Crystal & Space group & System & Method & Result & measured \\
\hline
Ag₂SnCSiO₇ & P2₁/m & - & SevenNet-0 (machine-learned potential) & frequency of the lowest Γ-point optical mode (negative values denote imaginary frequencies) 21.38 cm^-1 & - \\
In₂SbBi & P4mm & at 6 GPa & r2SCAN+D3(BJ) & frequency of the lowest Γ-point optical mode (negative values denote imaginary frequencies) 48.95 cm^-1 & - \\
rock-salt HfN & Fm-3m & -2.4% biaxial strain in the (001) plane, other dimensions held & GGA-PBE & frequency of the lowest Γ-point optical mode (negative values denote imaginary frequencies) 486.9 cm^-1 & - \\
LiAg3Cl4 & C2/m & - & GGA-PBE & frequency of the lowest Γ-point optical mode (negative values denote imaginary frequencies) 39.03 cm^-1 & - \\
wurtzite AlSb & P6₃mc & +4.5% shear strain between [1-100] and [0001] & GGA-PBEsol & frequency of the lowest Γ-point optical mode (negative values denote imaginary frequencies) 43.69 cm^-1 & - \\
hexagonal-diamond Ge & - & -1.5% uniaxial strain along [11-20] & GGA-PBEsol & frequency of the lowest Γ-point optical mode (negative values denote imaginary frequencies) 44.06 cm^-1 & - \\
Hf₂GeSiO₈ & Cmmm & - & GGA-PBEsol & frequency of the lowest Γ-point optical mode (negative values denote imaginary frequencies) 59.19 cm^-1; average high-frequency dielectric constant 4.526; zero-frequency electronic refractive index (directional average) 2.127 & - \\
chalcopyrite LiInS2 & I-42d & - & GGA-PBE & frequency of the lowest Γ-point optical mode (negative values denote imaginary frequencies) 85.60 cm^-1; average high-frequency dielectric constant 4.978; zero-frequency electronic refractive index (directional average) 2.231; birefringence Δn (ne − no) 0.074 & LiInS2 (Pna21): refractive index 2.2265 (single crystal, at 650 nm, middle principal value, as-grown) \\
YSiGeNbS₈ & I4̄m2 & - & MACE-MPA-0 (machine-learned potential) & frequency of the lowest Γ-point optical mode (negative values denote imaginary frequencies) -42.52 cm^-1 & - \\
BTiN2Cl & I-4m2 & - & GGA-PBEsol & frequency of the lowest Γ-point optical mode (negative values denote imaginary frequencies) 168.0 cm^-1; average high-frequency dielectric constant 10.32; zero-frequency electronic refractive index (directional average) 3.213 & - \\
ordered Cd₀.₅Zn₀.₅Te & R3m & -1.5% biaxial strain in the (0001) plane & GGA-PBEsol & frequency of the lowest Γ-point optical mode (negative values denote imaginary frequencies) 31.18 cm^-1 & - \\
lithium hafnium nitride Li₂HfN₂ & P3̄m1 & - & SevenNet-l3i5+D3(BJ) (machine-learned potential) & frequency of the lowest Γ-point optical mode (negative values denote imaginary frequencies) 246.0 cm^-1 & - \\